r2SCAN+rVV10 shifted to the HSE06 gap gives CeNCl (R-3m) a computed absorption onset relative to the band gap of 0.10 eV, an E_onset (direct absorption, α = 10/μm) of 2.34 eV, a direct-transition absorption coefficient α(589 nm) of 0.00 per μm and a limiting efficiency of a 0.5-micrometre-thick solar cell based on the direct absorption spectrum of 15.8 %.
DFT-r2SCAN predicts that Ti3IrSe6 (R-3) has a magnetic moment per atom of 0.00 μB per atom.
DFT-r2SCAN predicts that UBe13 (Fm-3c) has a ⟨V_Bader⟩(U) of 20.7 Å3 and a ⟨V_Bader⟩(Be) of 8.7 Å3.
r2SCAN+U+rVV10 predicts that Rb3CrCl7 (P4/mbm) has a formation energy from the elements of -1.72 eV atom⁻¹.
DFT-r2SCAN predicts that V3GaAl (C2/m) has a 3d orbital population per V atom (occupied states) of 3.9, a vanadium 3d band centre (filled states only, Fermi level at zero) of -1.33 eV, a 4s orbital population per Ga atom (occupied states) of 1.1, a gallium 4s band centre (filled states only, Fermi level at zero) of -7.00 eV, a 4p orbital population per Ga atom (occupied states) of 2.5 and a gallium 4p band centre (filled states only, Fermi level at zero) of -3.19 eV.
DFT-r2SCAN gives Pd2Pt8Zn (C2/m) a stiffness matrix element C46 of -4.7 GPa.
r2SCAN+rVV10 shifted to the HSE06 gap gives Ca2LaAgSe4 (P2/m) a computed absorption onset relative to the band gap of 1.13 eV, an E_onset (direct absorption, α = 10/μm) of 3.35 eV, a direct-transition absorption coefficient α(589 nm) of 0.0055 per μm and a limiting efficiency of a 0.5-micrometre-thick solar cell based on the direct absorption spectrum of 4.9 %.
DFT-r2SCAN gives CaScNi2P2 (P-3m1) a closest Ni–P contact distance of 2.20 Å, a closest Sc–Ni contact distance of 2.80 Å and a closest Ca–P contact distance of 3.03 Å.
DFT-HSE06 gives Rb5TcO4F2 (Amm2) a computed smallest direct gap of 2.41 eV.
DFT-r2SCAN predicts that VMnRh4Ga2 (P4/mmm) has a J_s of 0.65 T and a spin polarization at the Fermi level of 82 %.
DFT-r2SCAN gives SrPu(BO3)2 (R-3) a convex hull distance ΔE_hull of 53 meV/atom, an E_coh of 6.51 eV atom⁻¹, a density of 5.63 g/cm^3 and a formation energy with SOC of -3.084 eV atom⁻¹.
DFT-r2SCAN gives Ir8Cu (I4/mmm) a mean imaginary dielectric constant ε₂ due to interband transitions at wavelengths of 800 to 2500 nm of 116.
DFT-r2SCAN gives Rh2CuIn (Fm-3m) a ħω_p of 6.00 eV, an rms Fermi velocity ⟨v_F²⟩^(1/2) of 5.29 ×10⁵ m/s and an electrical resistivity times electron MFP of 7.93 ×10⁻¹⁶ Ω m².
r2SCAN+rVV10 gives GaC4N2H4I3 (P-1) a V_zz at the Ga nucleus of 2.79 ×10²¹ V/m², a quadrupole asymmetry parameter for gallium of 0.11, a magnitude of e²qQ/h at the Ga site of 11.5 MHz and a highest nuclear quadrupole resonance frequency of gallium of 5.77 MHz.
DFT-r2SCAN predicts that Y4PtAsS2 (P2/m) has an average volume per atom of 23.0 A^3/atom.
r2SCAN+U+rVV10 predicts that K3Mn2GeCl9 (P-3m1) has a separation of the two highest valence bands in the VBM spin channel of 1.02 eV.